DFT results

Within r²SCAN+rVV10, the reaction AlEt3 → AlEt2* + Et* (AlEt3 = triethylaluminium) on bare Mo(110) slab (A = 1.12 nm² per cell) is found to have a d_TS(Al–C) of the bond cleaved in the reaction of 2.35 Å and a lower limit on the imaginary-mode wavenumber at the TS of 76 1/cm.